Calculated properties

Sc2Ir6B (111) surface (Fm-3m), 18.4 Å thick film / HSE12s (remark: doubtful: it includes the strain energy of another functional's geometry) / surface energy 2.78 J/m2
Ba2NiO4 (001) surface (I4/mmm), 19.3 Å thick film / MACE-MPA-0 (machine-learned potential) / surface energy 0.45 J/m2
Hf3Ir2CuAl3 (10-10) surface (P-62m), 12.4 Å thick film / r2SCAN / surface energy 2.34 J/m2
Fe2HfF8 (110) surface (I-42m), 10.4 Å thick film / r2SCAN+rVV10 / surface energy 1.02 J/m2
RhAuSn2 (P-3m1), (11-20) surface, 10.4 Å film / LDA (remark: doubtful: it includes the strain energy of another functional's geometry) / surface energy 1.23 J/m2
CaCuBi (010) surface (Pnma), 6.9 Å thick film / r2SCAN (remark: doubtful) / surface energy 0.78 J/m2
FeRhPd (P4/nmm), (110) surface, 7.6 Å film / LDA (remark: doubtful: it includes the strain energy of another functional's geometry) / surface energy 2.63 J/m2
CoPd3Ni4 (100) surface (I4/mmm), 9.2 Å thick film / HSE06 (remark: doubtful: it includes the strain energy of another functional's geometry) / surface energy 1.21 J/m2
TlHF2 (100) surface (I4/mcm), 14.6 Å thick film / LDA (remark: doubtful: it includes the strain energy of another functional's geometry) / surface energy 0.24 J/m2
VPd5 (010) surface (Cmmm), 11.4 Å thick film / HSE06 (remark: doubtful: it includes the strain energy of another functional's geometry) / surface energy 1.29 J/m2
orthorhombic antiperovskite Sr3SiO (001) surface, 10.6 Å thick film / AM05 (remark: doubtful: it includes the strain energy of another functional's geometry) / surface energy 0.75 J/m2
half-Heusler ZrIrAs (F-43m), (110) surface, 8.6 Å film / HSE12s (remark: doubtful: it includes the strain energy of another functional's geometry) / surface energy 1.88 J/m2